Li8SiO6 (P63cm) / MACE-MPA-0 (machine-learned potential) / formation enthalpy: -2.26 eV per atom
SnWO<sub>5</sub> (#107) / PBEsol / formation enthalpy: -1.76 eV per atom
Ba<sub>2</sub>Ni<sub>7</sub>F<sub>18</sub> (#2) / PBE+U / formation enthalpy: -2.77 eV per atom
LiBiO3 (R-3) / revPBE / formation enthalpy: -1.00 eV per atom